Calculated properties

* beta-silicon nitride, substitutional mercury on the silicon site, charge +1, spin 3/2, about C1 symmetry, nucleus: Hg with 4 N at 2.04 to 2.15 Å, part of the defect, 2.13 Å from the atom with the most spin: r²SCAN on HSE06 geometries (remark: the ground state is unsure) ∫(ρ↑ − ρ↓) dV over the atom's Voronoi cell 0.160 electrons